According to DFT (r2SCAN), the (Be(Ga)–Beᵢ) defect complex in wurtzite GaN [P6₃mc, #186] (charge +1, Cs symmetry, local vibrational mode: the 2nd highest of 10) has a wave number within the harmonic approximation of 812 1/cm and a harmonic frequency ω with nitrogen-15 substituted for one nitrogen-14 atom at a distance of 1.68 Å from the defect's beryllium of 803 1/cm. According to hybrid DFT (HSE06), Y(Ge) in rutile GeO₂ [P4₂/mnm, #136] (net spin moment: 1 μB for charge 0, 0 μB for charge -1) (remark: such energies were too low in their lab check) has a vertical emission energy for recombination of a conduction band electron with the defect in charge state 0 of 2.09 eV and an E_opt (vertical), hole photoionization to the valence band from charge 0 of 1.68 eV. At the G0W0@ωB97X-D3(BJ)//ωB97X-D3(BJ) level, gaseous SnCl2(thf) (name: dichloro(tetrahydrofuran)tin) (remark: not checked against measurements) shows an E_B of occupied level 2 (numbered from the HOMO, degenerate levels grouped) of 10.5 eV, an E_B of occupied level 3 (numbered from the HOMO, degenerate levels grouped) of 10.8 eV, an E_B of occupied level 4 (numbered from the HOMO, degenerate levels grouped) of 11.0 eV, an E_B of occupied level 5 (numbered from the HOMO, degenerate levels grouped) of 11.3 eV, an E_B of occupied level 6 (numbered from the HOMO, degenerate levels grouped) of 11.5 eV and an E_B of occupied level 7 (numbered from the HOMO, degenerate levels grouped) of 12.0 eV. According to PBEsol on HSE06 geometries, B on C's site next to Be on Si's site in 4H-SiC [P63mc] (4H polytype, charge 0, spin 1/2, on the hexagonal site of Si and the quasi-cubic site of C, about Cs symmetry, nucleus: Si with 3 C at 1.87 to 1.90 Å and 1 B at 1.96 Å, 1.96 Å from the atom with the most spin, mean of 2 alike) (remark: this charge is never the stable one; probably depends on the cell's size) has a Voronoi spin population of the atom of 0.025 electrons. At the HSE06 on r²SCAN geometries level, a Ga atom (bonded to 5 O; 3.76 Å from the defect) at an O vacancy holding one H (charge -1; as H on metal; the missing O was bonded to 3 Ga; nearest metals Ga at 1.7 Å, Ga at 1.8 Å, Ga at 2.2 Å, In at 3.2 Å and Ga at 3.4 Å) in a-InGaO (In:Ga = 1:5) (remark: such values missed their lab check; a learned potential made the glass; metals trap two of the electrons, and in HSE06 such forms are almost never as stable as charge +1) shows a ⁷¹Ga quadrupolar coupling constant C_Q of -19.4 MHz. At the level of a mean-field microkinetic model on optB88-vdW//rev-vdW-DF2 (worse than guessing on published processes), thermal ALD of CuAl2 on Al-terminated θ-CuAl2(001) from Cu(P(CH3)3)(acac), then AlCl3, then H2 (doses: 10 Pa for 2 s then 100 Pa for 10 s then 100 Pa for 10 s, with 5 s purges, acac: acetylacetonate) (remark: this model missed its lab check; the precursor already loosens a ligand as it lands; the model has no sink for the precursor's carbon, so any that stays limits growth; saturation is unsure, as dense layers rebuild the surface; no growth of CuAl2, with solid C favoured; that may be false, as this functional puts deposition too far uphill; the cycles swing, perhaps falsely, and their mean is taken) shows a net Cu deposition per ALD cycle at 200 °C of -0.021 atoms/nm². According to HISS, O vacancy close to the GaN(0001)/Al₂SiO₅ interface (0.8 Å into the amorphous Al2SiO5 from interface 1, the Ga face, (0001), of GaN against Al2SiO5, total charge 0, reaction: the O vacancy + H2 → 2 H on its cations) (remark: one path at one site in one model; not checked against measurements) has a relative energy of the transition state (zero: separated neutral site and H₂ gas molecule) of 1.44 eV and an energy of the final state with respect to the neutral site plus free H₂ of 0.14 eV. At the ωB97M-V/C-PCM//B3LYP-D4 level, the bond-cleaving attack of HF, accompanied by H₃PO₄, on the Si–N bond of the Si3N4 cluster model Si(NHSiH₃)₂(NH₂)-NH₂ in water (3 additional explicit water molecules, 1 M preassociated etchant, associative pathway) (remark: this method missed its lab check; the change with temperature is unreliable; ωB97M-V's Si-N barriers are far below those from measured etch rates) shows a decadic logarithm of the Eyring–Polanyi rate per bond in s⁻¹ at 80 °C with the pre-formed etchant complex at 1 mol dm⁻³ of 6.9 and a decadic logarithm of the Eyring–Polanyi rate per bond in s⁻¹ at 160 °C with the pre-formed etchant complex at 1 mol dm⁻³ of 5.9. According to PBEsol on HSE06 geometries, Zn on Ti's site in tetragonal SrTiO3 [I4/mcm] (charge -1, spin 1/2, about C1 symmetry) (remark: this charge is never the stable one; some of the distortion may be the host's own) has a N↑ − N↓ summed over all O atoms of 1.01 electrons, a N↑ − N↓ summed over all Sr atoms of -0.01 electrons, a N↑ − N↓ summed over all Ti atoms of -0.04 electrons and a N↑ − N↓ summed over all Zn atoms of 0.04 electrons. According to r²SCAN on HSE06 geometries, the (Ca(Ga)–N(O)) defect complex in monoclinic Ga₂O₃ (charge +3, spin 1/2, on the O site with 3 Ga at a mean 1.91 Å and the Ga site with 6 O at a mean 2.00 Å, about C1 symmetry, nucleus: O with 1 N at 1.36 Å and 2 Ga at 2.02 to 2.15 Å, 1.36 Å from the atom with the most spin) (remark: the sign means little, as η is near 1) has a ¹⁷O C_Q of -12.0 MHz. According to DFT (r2SCAN), vacancy-mediated chromium diffusion in RhSi [Pnma, #62] (at a Rh lattice site with a paired Rh vacancy, cell axes ordered b < a < c) has a Bader charge on Cr in the most stable configuration of 0.79 e, a μ(Cr) in the lowest-energy state of 2.84 μ_B, a ΔV_rel (ground state) of -3.1 Å^3, a shortest Cr-Si distance in the lowest-energy state of 2.44 Å and a shortest Cr-Rh distance in the lowest-energy state of 2.76 Å. At the r²SCAN+rVV10 level, a Cr monomer at a close-packed step on Ir(100) shows a nearest-neighbor Ir distance at the step foot of 2.55 Å, a QTAIM charge at the foot of the step of 0.95 e and a magnitude of the Hirshfeld spin moment at the step's foot of 3.50 μ_B. At the RPBE//rev-vdW-DF2 level, the reaction SiHCl₃* → SiHCl₂* + Cl* on Ni-terminated δ-Ni₂Si(100) (b < a < c) with 22.9 Ni per nm² preadsorbed (supercell area of 1.05 nm²) (remark: an adsorbed state may be short-lived; it may split as it lands; the saddle is mainly another motion than the bond's breaking) shows an E_a from the adsorbed reactant of 0.42 eV. According to HISS, a vacant In site near the interface of HfO₂ with In-terminated InAs(001) (6.7 Å into the InAs from interface 2, the lower cation-terminated (001) face of InAs against HfO2, at a site bonded to 4 As) (remark: one site in one model; one charge is only metastable; the same calculation in HSE06 missed its lab check) has a (-2/-3) charge transition level above the VBM of InAs of 0.80 eV. According to r²SCAN+rVV10 on r²SCAN geometries, one impact of a neutral 25 eV Ar atom on bare monoclinic ZrO2(-111) (incident along the normal, aimed at a point 0.1 Å from the highest Zr atom, on a line that passes 1.71 Å from O at the top and 0.10 Å from Zr 0.9 Å below the top, slab at 0 K) (remark: not checked against measurements; one trajectory, not a mean; too near zero to tell its sign) has a reaction energy for initial slab + free projectile → relaxed slab + outgoing species at rest of 0.06 eV. According to ωB97M-V/SMD//B3LYP-D4, OH⁻ attack on Si(SiH₃)₃–Br (molecular model of silicon after a halogen etch) in water with rupture of the Si–Br bond (no added explicit waters, c(etchant) = 1 mol dm⁻³, adduct-free direct pathway) (remark: this method missed its lab check; rough, as its top isn't a saddle; with so few waters the barrier may be far off) has a ΔG‡ component at 25 °C from the electronic energy in vacuum of -87.6 kJ mol⁻¹, a continuum solvation contribution to the Gibbs energy of activation at 25 °C of 77.3 kJ mol⁻¹, a ΔZPVE term in ΔG‡ (25 °C) of 3.2 kJ mol⁻¹, a thermal contribution to the activation enthalpy (excluding zero-point energy) at 25 °C of 1.2 kJ mol⁻¹ and an activation entropy term −TΔS‡ at 25 °C of 25.0 kJ mol⁻¹. According to ωB97M-V/SMD//B3LYP-D4, HF-induced Si–O bond scission in Si(CH₃)(OH)₂–OSiH₃ (low-k OSG cluster model) in water (1 extra explicit H2O, 1 M etchant, associative mechanism) (remark: this method missed its lab check; the change with temperature is unreliable) has a Gibbs free energy barrier at 80 °C (largest rise from the reactants or any preceding minimum) of 95.3 kJ mol⁻¹ and a lg(k/s⁻¹) per bond from Eyring theory at 80 °C and c(etchant) = 1 mol/L of -1.2. According to hybrid DFT (HSE06), a Si atom (bonded to 3 C at 1.83 to 1.88 Å; 3.5 Å from the defect's centre; 0.9 Å into the 4H-SiC from the interface at the Si face (0001) of 4H-SiC) at a C dangling bond (backed by three Si, a C adatom over a second-layer C) with N in place of the C (charge -1; spin moment 1 μB; 0.3 Å into the amorphous SiO2 from the interface at the Si face (0001) of 4H-SiC) in a stack of SiO2 on the polar faces of 4H-SiC (remark: one small model of the interface; its carriers may lie in a trap of the stack's own; atoms move off their sites) has an IAO atomic charge of silicon in the electronic ground state of 0.77 e. At the PBEsol at r²SCAN's lattice level, the (Si(Hf)–Ta(Hf)) defect complex in monoclinic HfO₂ (charge 0, C1 symmetry, local vibrational mode: the highest of 2, mainly a stretch of O-Si) (remark: its lab check passed, but had no case like this) shows a wave number within the harmonic approximation of 819 1/cm. According to TASK on r²SCAN+rVV10 geometries, Sb-doped 2H-WSe₂ (P63/mmc) with 1% of Se sites substituted (3.2×10²⁰ cm⁻³) (bulk layered material, ordered neutral dopants, lattice constants fixed at pristine r2SCAN+rVV10 values, SOC neglected) (remark: not checked against measurements) has a free-hole-to-acceptor ratio p/N_A of 1. According to G0W0@ωB97X-D3(BJ)//ωB97X-D3(BJ), gaseous WOCl4(PMe3) (name: tetrachlorooxo(trimethylphosphine)tungsten) (remark: not checked against measurements) has an E_B of occupied level 7 (numbered from the HOMO, degenerate levels grouped) of 11.5 eV, an E_B of occupied level 8 (numbered from the HOMO, degenerate levels grouped) of 12.1 eV, an E_B of occupied level 9 (numbered from the HOMO, degenerate levels grouped) of 12.4 eV, an E_B of occupied level 10 (numbered from the HOMO, degenerate levels grouped) of 12.6 eV, an E_B of occupied level 11 (numbered from the HOMO, degenerate levels grouped) of 12.9 eV and an E_B of occupied level 12 (numbered from the HOMO, degenerate levels grouped) of 13.0 eV. According to r²SCAN on HSE06 geometries, the (Ga(Si)–Se(Si)) defect complex in diamond cubic Si (charge 0, spin 1/2, about C3v symmetry, nucleus: Ga with 3 Si at 2.38 Å and 1 Se at 2.63 Å, part of the defect, 4.11 Å from the atom with the most spin) (remark: probably depends on the cell's size) has a Voronoi spin population of the atom of 0.024 electrons. According to r²SCAN+rVV10, the band of the antisymmetric C-H stretch of CH3 bonded to Si (4 modes per cell) at the reacting site after the step SiMe3(NMe2) → SiMe3* + NMe2* on pristine MgO(100) (1.4 nm² surface cell) (remark: the product may have lower forms) has a mean bond distance of the stretching bonds of 1.094 Å and a Cartesian force constant of the bonded pair projected onto the bond axis of 30.0 eV/Å². According to PBEsol on r²SCAN geometries, Ca on Sc's site in Al3Sc [Pm-3m] (rich limits set by the pure elements or spontaneous vacancies, ignoring other compounds) (remark: not checked against measurements) has a heat of solution of bulk calcium at the Al-rich limit of -0.62 eV and a heat of solution of bulk calcium at the Sc-rich limit of 1.27 eV.